Computed values

- subsurface H migration toward the (10-11) surface of Ru, θ_H = 1.5 nm⁻², IS: lowest subsurface minimum at depth ≤ 2.15 Å, FS: lowest on-surface minimum, tunneling factor omitted: r2SCAN+rVV10 + harmonic transition-state theory on rescaled rev-vdW-DF2 geometries and vibrations (remark: the same calculation in rev-vdW-DF2 missed its lab check) log₁₀(k/s⁻¹) at 200 °C 7.0, log₁₀(k/s⁻¹) at 300 °C 8.1, log₁₀(k/s⁻¹) at 400 °C 8.8
- near-surface diffusion of F deeper into Si/Ti-terminated Ti5Si3(0001), 2 F adatoms per cell (4.2 per nm²), the least tightly bound one going from its lowest-energy absorbed state up to 2.15 Å deep to the lowest-energy one 2.15–4.3 Å deep, the rest staying on the surface: rev-vdW-DF2 + harmonic transition-state theory (remark: not checked against measurements; run without spin, though it may be magnetic) log₁₀(k/s⁻¹) at 200 °C -4.1, log₁₀(k/s⁻¹) at 300 °C -1.2, log₁₀(k/s⁻¹) at 400 °C 0.8
- subsurface B migration toward the (111) surface of Mo, absorbed B (up to 2.15 Å deep) to adsorbed, each in its lowest-energy site, 1.9 atoms/nm²: r2SCAN+rVV10 + harmonic transition-state theory on rescaled rev-vdW-DF2 geometries and vibrations (remark: not checked against measurements; a host atom moved far off its site; a whole plane shifted sideways, so it may depend on the slab's size) log₁₀(k/s⁻¹) at 200 °C -4.4, log₁₀(k/s⁻¹) at 300 °C -1.4, log₁₀(k/s⁻¹) at 400 °C 0.6
- inward nitrogen diffusion at NbSi2(10-12) (Si-terminated), weakest-bound atom of a 4.9 atoms/nm² N adlayer (5 per supercell), from its preferred adsorption site to its preferred subsurface site in the top 2.15 Å, others still adsorbed: rev-vdW-DF2 + harmonic transition-state theory (remark: not checked against measurements) log₁₀(k/s⁻¹) at 200 °C 1.5, log₁₀(k/s⁻¹) at 300 °C 3.6, log₁₀(k/s⁻¹) at 400 °C 5.0
- inward oxygen diffusion at ZrSi2(021) (Si-terminated), b > a > c, O adlayer at 9.8 atoms nm⁻², 6 per cell, its weakest-bound atom from the most stable surface site to the most stable site no deeper than 2.58 Å, other adatoms left on the surface: BEEF-vdW + harmonic transition-state theory on rescaled rev-vdW-DF2 geometries and vibrations (remark: not checked against measurements; magnetic, but relaxed without spin) log₁₀(k/s⁻¹) at 200 °C 4.2, log₁₀(k/s⁻¹) at 300 °C 5.8, log₁₀(k/s⁻¹) at 400 °C 6.9